Simulation summary

[ωB97X-D3(BJ)] gas-phase ligand exchange Pt(CH3)3Cp + Zn(C2H5)2 → Pt(C2H5)(CH3)2Cp + Zn(C2H5)(CH3): ΔS_rxn at 298 K and 1 bar = -12.8 J/(mol K), vibrational zero-point term in ΔrH = 0.2 kJ mol⁻¹
[ωB97X-D3(BJ)] the gas-phase abstraction Al(C2H5)3 + Br → Al(CH3CH)(C2H5)2 + HBr: ΔS_rxn at 298 K and 1 bar = 33.6 J/(mol K), vibrational zero-point term in ΔrH = -16.7 kJ mol⁻¹
[ωB97X-D3(BJ)] the gas-phase ligand exchange SiHCl3 + Si(CH3)3(N(CH3)2) → SiCl3N(CH3)2 + SiH(CH3)3: ΔS_rxn at 298 K and 1 bar = 0.2 J/(mol K), vibrational zero-point term in ΔrH = 0.4 kJ mol⁻¹
[ωB97X-D3(BJ)] gas-phase formation of SiCl(NH₂)₃ and HCl from SiCl₂(NH₂)₂ and NH₃ by protonolysis: ΔS_rxn at 298 K and 1 bar = -3.4 J/(mol K), vibrational zero-point term in ΔrH = -7.4 kJ mol⁻¹
[ωB97X-D3(BJ)] gas-phase ligand exchange between MoCl₅ and Al(C₂H₅)₃ to form Mo(C₂H₅)Cl₄ and Al(C₂H₅)₂Cl: ΔS_rxn at 298 K and 1 bar = -5.1 J/(mol K), vibrational zero-point term in ΔrH = 4.7 kJ mol⁻¹
[ωB97X-D3(BJ)] gas-phase formation of MoBrF₅ and HF from MoF₆ and HBr by protonolysis: ΔS_rxn at 298 K and 1 bar = 11.1 J/(mol K), vibrational zero-point term in ΔrH = 4.0 kJ mol⁻¹
[ωB97X-D3(BJ)] the gas-phase ligand exchange WH(O)2Cl + BH3 → WH2(O)2 + BH2Cl: ΔS_rxn at 298 K and 1 bar = 6.9 J/(mol K), vibrational zero-point term in ΔrH = 1.4 kJ mol⁻¹
[ωB97X-D3(BJ)] the gas-phase protolysis AlF3 + CH3OH → Al(CH3O)F2 + HF: ΔS_rxn at 298 K and 1 bar = -1.4 J/(mol K)